Relaxed structures from a DFT study of an N vacancy near the interface of Si3N4 on the polar faces of Al0.25Ga0.75N

They can include metastable forms and reference structures, such as a clean host or a free molecule. Learned potentials proposed many of the starting structures, and made any amorphous part.

A reaction's end (Al20Ga55H22N145Si50, charge +2), relaxed in HSE06:
292
Lattice="11.4786 0 0 -0.4415 11.4701 0 -0.3003 -0.2072 23.7841" pbc="T T T"
H 7.458 10.434 0.022
N 10.222 1.191 0.472
N 0.064 6.627 0.513
N 9.191 4.414 0.682
N 6.079 5.005 0.746
N 7.032 1.986 0.778
N 3.854 2.69 0.827
N 0.767 3.521 0.846
N 3.119 5.8 0.942
N 8.325 7.366 0.908
N 2.135 8.895 0.921
N 10.591 9.686 0.852
N 4.372 11.141 0.938
N 1.679 0.416 0.988
N 5.249 8.033 0.95
N 7.511 10.431 1.026
Ga 8.766 2.508 1.273
Ga 10.167 7.858 1.342
Al 0.435 1.674 1.377
Ga 5.712 3.168 1.417
Ga 10.972 4.877 1.407
Ga 7.836 5.567 1.442
Ga 1.81 7.044 1.394
Al 9.292 10.97 1.372
Ga 6.582 0.302 1.478
Ga 3.381 0.908 1.548
Ga 2.603 4.093 1.465
Al 4.767 6.248 1.499
Al 0.865 10.193 1.473
Ga 7.02 8.63 1.552
Ga 3.906 9.345 1.568
N 0.373 1.757 3.286
N 8.81 2.519 3.264
N 10.978 4.85 3.312
N 10.117 7.841 3.294
N 9.253 10.94 3.268
N 6.564 0.215 3.413
N 5.678 3.315 3.363
N 2.593 4.055 3.407
N 7.832 5.547 3.359
N 4.836 6.32 3.397
N 1.748 7.108 3.384
N 6.963 8.617 3.449
N 0.877 10.083 3.369
N 3.503 0.967 3.459
N 3.918 9.321 3.475
Ga 1.692 0.45 3.968
Ga 10.116 1.249 3.968
Ga 7.02 2.019 3.967
Ga 3.919 2.769 4.027
Ga 0.818 3.523 3.977
Ga 9.217 4.293 3.96
Al 6.103 5.05 3.992
Al 3.049 5.827 3.95
Ga -0.02 6.609 4.005
Ga 8.345 7.341 3.983
Al 5.234 8.075 4.039
Al 2.152 8.852 4.027
Ga 10.565 9.644 3.96
Ga 7.477 10.435 4
Ga 4.373 11.149 4.07
N 1.7 0.465 5.926
N 10.106 1.233 5.912
N 6.999 1.965 5.925
N 0.784 3.547 5.928
N 9.26 4.303 5.904
N 6.118 5.042 5.87
N 3.006 5.844 5.865
N -0.025 6.561 5.949
N 8.345 7.361 5.913
N 5.208 8.128 5.91
N 2.171 8.853 5.921
N 10.546 9.651 5.902
N 7.435 10.454 5.941
N 3.906 2.76 5.957
N 4.381 11.135 6.013
Al 6.561 0.216 6.549
Ga 8.772 2.505 6.53
Ga 2.574 4.055 6.539
Al 10.99 4.805 6.529
Ga 7.883 5.562 6.504
Ga 4.784 6.32 6.525
Al 1.726 7.096 6.503
Ga 10.119 7.874 6.543
Ga 6.989 8.643 6.518
Al 3.905 9.366 6.534
Ga 3.463 0.969 6.582
Ga 0.392 1.744 6.578
Ga 5.68 3.263 6.555
Ga 0.84 10.147 6.57
Ga 9.223 10.919 6.559
N 10.991 4.794 8.423
N 7.831 5.561 8.436
N 1.724 7.099 8.388
N 3.926 9.335 8.424
N 6.543 0.219 8.45
N 3.428 1.007 8.545
N 0.42 1.704 8.546
N 8.76 2.506 8.469
N 5.636 3.288 8.507
N 2.61 4.011 8.494
N 4.829 6.32 8.48
N 10.105 7.915 8.482
N 6.952 8.629 8.456
N 0.85 10.198 8.541
N 9.217 10.919 8.506
Ga 9.198 4.317 9.028
Al 6.111 5.04 9.048
Ga -0.042 6.607 9.025
Ga 8.316 7.364 9.022
Al 5.228 8.096 9.025
Ga 10.09 1.239 9.115
Ga 6.983 2 9.101
Al 3.9 2.766 9.105
Ga 0.84 3.522 9.132
Ga 3.021 5.82 9.082
Ga 2.157 8.859 9.107
Ga 7.433 10.411 9.085
Ga 4.317 11.137 9.062
Al 1.722 0.461 9.177
Ga 10.561 9.695 9.193
N 6.124 5.013 10.938
N -0.032 6.647 10.949
N 8.337 7.391 10.932
N 5.212 8.101 10.912
N 3.899 2.776 11.014
N 9.183 4.32 10.951
N 2.958 5.848 11.026
N 7.431 10.414 11.046
N 4.264 11.056 11.014
N 1.701 0.467 11.123
N 10.065 1.299 11.06
N 7.029 1.978 11.076
N 0.807 3.503 11.127
N 2.175 8.808 11.074
N 10.556 9.761 11.216
Ga 10.953 4.87 11.511
Ga 4.777 6.289 11.522
Ga 6.473 0.159 11.597
Al 0.344 1.72 11.65
Al 8.778 2.584 11.565
Ga 5.674 3.25 11.621
Ga 7.852 5.63 11.572
Ga 10.089 7.908 11.604
Ga 6.98 8.607 11.562
Al 3.921 9.269 11.589
Ga 3.499 0.981 11.661
Al 1.658 7.072 11.653
Ga 9.125 11.03 11.743
Ga 2.583 4.071 11.755
Ga 0.939 10.116 11.847
H 0.213 1.521 13.229
H 3.936 1.208 13.331
N 6.062 -0.049 13.427
N 8.92 2.957 13.37
N 10.769 5.198 13.439
N 4.988 6.138 13.419
N 8.048 5.782 13.494
N 1.368 7.147 13.527
N 9.968 7.818 13.504
N 6.963 8.313 13.462
N 4.039 8.694 13.545
N 2.908 4.297 13.635
N 5.542 3.18 13.708
N 8.964 0.015 13.815
N 1.575 9.829 13.794
H -0.045 4.532 13.853
Si 9.122 4.575 13.911
H 4.235 9.636 13.918
H 6.507 3.419 13.954
Si 8.367 7.42 14.001
Si 5.472 7.635 14.02
Si 4.509 4.693 14.149
Si -0.238 6.83 14.087
Si 5.477 1.329 14.34
H 0.417 2.656 14.258
Si 2.37 8.327 14.271
H 9.272 10.995 14.349
Si 8.779 1.733 14.532
Si 6.907 11.21 14.513
N 0.529 3.37 14.991
N 7.184 1.413 15.106
Si 2.148 3.899 15.097
Si 0.861 10.597 15.063
N 1.483 0.799 15.357
N 10.633 10.648 15.473
N 9.172 4.316 15.58
N 3.361 2.736 15.664
N 5.676 7.68 15.74
N 8.423 7.861 15.723
N 4.603 0.481 15.77
N 10.034 1.831 15.757
N -0.406 6.753 15.842
N 4.633 4.902 15.875
N 6.569 10.253 15.89
Si 10.58 3.445 15.985
N 2.79 7.965 15.967
Si -0.155 0.8 16.08
Si 2.985 1.178 16.097
H 9.03 5.109 16.186
N 1.919 5.188 16.291
Si 7.003 8.623 16.293
H 6.57 2.198 16.603
Si 4.581 3.396 16.684
Si 9.788 7.553 16.703
Si 4.356 7.889 16.73
N 1.227 9.979 16.69
Si 5.137 10.865 16.773
Si 0.448 5.7 16.98
Si 3.417 5.364 17.055
Si -0.42 10.178 17.083
N 5.929 2.61 17.313
Si 2.45 9.076 17.321
N 4.165 9.542 17.339
N 11.031 4.169 17.444
N 2.541 1.284 17.748
H 6.805 6.053 17.675
N 10.232 8.903 17.719
N -0.196 0.284 17.819
N 9.41 6.414 17.917
H 1.717 0.743 17.989
N 3.61 3.928 18.038
N 4.069 6.656 17.958
N 6.975 8.809 18.036
H 9.019 2.1 18.099
N 6.488 0.146 18.219
N 0.576 6.675 18.406
Si 7.948 5.983 18.604
Si 2.816 2.616 18.744
Si 5.992 1.722 18.763
Si 7.194 10.409 18.776
N 9.629 2.176 18.914
Si 10.059 3.86 18.888
N 2.039 8.722 19.022
N 8.394 4.46 19.211
Si 10.572 6.448 19.214
Si 10.32 0.658 19.255
N 8.857 10.662 19.334
Si 10.047 9.267 19.389
Si 6.494 8.072 19.555
N 4.254 1.924 19.66
Si 4.257 6.152 19.654
Si 1.571 7.207 19.725
N 1.581 3.002 19.895
N 10.986 4.894 19.915
N 5.424 4.821 20.025
Si 1.736 10.144 19.971
N 2.558 5.814 20.085
N 7.512 6.835 20.074
N 9.919 7.754 20.135
N 6.565 2.53 20.166
N 4.908 7.746 20.209
N 6.492 9.745 20.226
N 0 9.933 20.159
N 3.588 10.398 20.247
N 2.102 0.359 20.34
Si 7.155 4.143 20.32
Si 1.201 4.623 20.465
Si 4.998 3.233 20.587
Si 3.761 0.543 20.664
Si 4.807 9.372 20.802
H -0.319 10.67 20.793
Si 1.106 1.599 20.919
N 10.954 0.948 20.96
Si 8.737 7.326 21.289
H 0.195 8.21 21.303
N 0.722 7.342 21.35
Si 7.347 10.057 21.752
N 8.355 0.238 22.057
N 7.343 4.354 22.051
N 8.241 8.708 22.115
N 4.503 3.493 22.195
N 0.809 4.798 22.17
N 9.576 6.001 22.179
N 4.083 0.825 22.298
Si 9.813 1.247 22.406
N 1.647 2.23 22.427
N 10.112 3.024 22.388
H 5.325 6.043 22.352
N 5.503 9.92 22.381
H 7.573 0.746 22.489
Si -0.128 6.218 22.486
Si 8.97 4.395 22.708
Si 5.723 4.691 22.788
Si 3.409 2.305 22.912
Si 0.379 3.335 22.917
Si 3.702 10.663 23.027
H 5.486 9.206 23.102
H 10.279 9.485 23.614
H 7.977 7.297 23.682
H 4.862 7.715 23.725
H 1.955 8.757 23.691
